{"compound": "Co2AlSi2", "space_group": "No. 156", "system": "(02-21)-oriented surface, no spin", "method": "r²SCAN", "γ_surf [J/m^2]": 2.08}
{"compound": "tetragonal LiMnO2", "space_group": "I41/amd", "method": "r2SCAN+U", "theoretical direct band gap [eV]": 1.92}
{"compound": "NbV3Cr4Al4", "space_group": "No. 164", "method": "r²SCAN", "remark": "the magnetic order is undecided", "maximum local magnetic moment [Bohr magnetons]": 2.96, "magnetic polarization J [T]": 0.03, "magnitude of the spin polarization at the Fermi level [%]": 49}
{"compound": "Ru2WO6", "space_group": "No. 31", "method": "r2SCAN+U", "calculated density [g/cc]": 8.07, "E_hull (compound itself excluded from the hull) [meV per atom]": 27}
{"compound": "Pt2Ga3Si", "space_group": "No. 224", "method": "r²SCAN", "formation energy from the elements [eV atom⁻¹]": -0.59}
{"compound": "B14Se5", "space_group": "No. 8", "method": "r2SCAN+rVV10", "bulk modulus B [GPa]": 89}
{"compound": "HgNbSe3", "space_group": "No. 63", "method": "r2SCAN+rVV10", "calculated density [g/cc]": 7.86, "E_hull (compound itself excluded from the hull) [meV per atom]": 130, "cohesive energy of the solid [eV atom⁻¹]": 3.70, "DOS at the Fermi level [per eV per atom]": 0.41}
{"compound": "Cr2CuAs2", "space_group": "No. 129", "method": "r2SCAN+rVV10", "calculated density [g/cc]": 6.81, "E_hull (compound itself excluded from the hull) [meV per atom]": 180, "cohesive energy of the solid [eV atom⁻¹]": 3.70, "DOS at the Fermi level [per eV per atom]": 0.46}
{"compound": "SbAs (antimony arsenide)", "space_group": "No. 62", "system": "start: HSE06", "method": "G0W0 from HSE06 with spin-orbit coupling", "energy margin of the topological classification (G0W0) [eV]": 0.56, "signed inversion gap at the G0W0 level (negative when bands are inverted) [eV]": 0.56, "lasting inversion energy from one-shot GW [eV]": 0.56}
{"compound": "Li2BaSiO4 (lithium barium orthosilicate)", "space_group": "No. 185", "method": "r²SCAN", "decomposition energy for loss of solid SiO2 [eV per formula unit of SiO₂]": 2.08}
{"compound": "MnFeHfN3", "space_group": "No. 186", "method": "r²SCAN", "formation energy from the elements [eV atom⁻¹]": -0.93}
{"compound": "Y4MnN5", "space_group": "No. 12", "method": "r²SCAN", "formation energy from the elements [eV atom⁻¹]": -1.67}
{"compound": "TlGaSe2", "space_group": "Cc", "method": "r2SCAN+rVV10", "total magnetic moment per atom [Bohr magnetons per atom]": 0.00}
{"compound": "LuFe2CrO6", "space_group": "No. 1", "method": "r2SCAN+U", "calculated density [g/cc]": 6.85, "E_hull (compound itself excluded from the hull) [meV per atom]": 37}
{"compound": "Ti5Co8Rh2In5", "space_group": "No. 87", "method": "r²SCAN", "formation energy from the elements [eV atom⁻¹]": -0.36}
{"compound": "Na9Ni7Al12O36", "space_group": "No. 38", "method": "r²SCAN", "remark": "the magnetic order is undecided", "total magnetic moment per atom [Bohr magnetons per atom]": 0.02}
{"compound": "defect stannite ZnIn2Se4", "space_group": "I-42m", "method": "r2SCAN+rVV10", "formation energy from the elements [eV atom⁻¹]": -0.74}
{"compound": "Sc2Si2N4Se", "space_group": "No. 61", "method": "r2SCAN+rVV10", "total magnetic moment per atom [Bohr magnetons per atom]": 0.00}
{"compound": "VRu2B", "space_group": "No. 2", "method": "r²SCAN", "formation energy from the elements [eV atom⁻¹]": -0.36}
{"compound": "MoMnC", "space_group": "No. 14", "method": "PBEsol", "formation energy from the elements [eV atom⁻¹]": -0.09}
{"compound": "AgBi2SbO6", "space_group": "No. 14", "method": "r2SCAN+rVV10", "formation energy from the elements [eV atom⁻¹]": -1.27}
{"compound": "AlPO4 (aluminium phosphate)", "space_group": "No. 12", "method": "a fit to the RPA's screening (on r2SCAN's bands)", "inverse screening radius [Å⁻¹]": 1.34}
{"compound": "Be2PdBr6", "space_group": "Pmna", "method": "optB86b-vdW", "formation energy from the elements [eV atom⁻¹]": -0.75}
{"compound": "Sr6BiFe(BO3)6", "space_group": "R-3", "method": "a test of r2SCAN+U's magnetic order (no splitting calculated)", "remark": "not an altermagnet", "HSE06 mean altermagnetic band splitting [eV]": 0.000}
{"compound": "W4Al", "space_group": "No. 87", "system": "(121)-oriented surface", "method": "r²SCAN", "γ_surf [J/m^2]": 3.06}
{"compound": "Ba3BiN", "space_group": "P63/mmc", "method": "HSE06 with spin-orbit coupling", "HSE06 direct–fundamental gap difference including SOC [eV]": 0.00, "decrease in the HSE06 bandgap on including SOC [eV]": 0.42}
{"compound": "CaMgNb2O6", "space_group": "No. 137", "system": "double counting: following, bands: pbesol, kelvin: 600", "method": "PBEsol+DMFT at 600 K", "minimum of the magnetic-ion character at the VBM and at the CBM (DMFT, 0 if gapless or if the gap is set by a wide band) [%]": 0.00}
{"compound": "Ti8Si", "space_group": "No. 8", "method": "r²SCAN", "V/N [A^3/atom]": 16.7}
{"compound": "ordered Ta0.25Nb0.75C", "space_group": "No. 65", "method": "r2SCAN+DMFT at 600 K with a fixed double counting", "minimum of the magnetic-ion character at the VBM and at the CBM (DMFT, 0 if gapless or if the gap is set by a wide band) [%]": 0.00}
{"compound": "CrOF", "space_group": "Pmn21", "method": "r2SCAN+U", "maximum local magnetic moment [Bohr magnetons]": 2.32, "magnetic polarization J [T]": 0.00, "energy advantage of parallel spin alignment over the best alternative arrangement [meV per magnetic atom]": -9}
{"compound": "LiFeAl3As4", "space_group": "No. 160", "method": "r²SCAN", "V/N [A^3/atom]": 20.9}
{"compound": "RbAu (rubidium auride)", "space_group": "No. 194", "system": "(10-10)-oriented surface", "method": "r²SCAN", "γ_surf [J/m^2]": 0.18}